Computed values

r²SCAN run on interstitial-type O defect near the boundary of non-crystalline ZrO2 on non-crystalline Al2O3, 5.3 Å into the amorphous ZrO2 from interface 1, bonded to 1 O + 2 Zr at charge +2, bonded to 3 Zr at charge -2 (remark: one site in one model; the glass itself may hold the carrier; not converged with the cell's size; its depth differs with its charge; the same calculation in HSE06 missed its lab check) finished: transition level above valence band of amorphous ZrO2 (0/-2) = 0.94 eV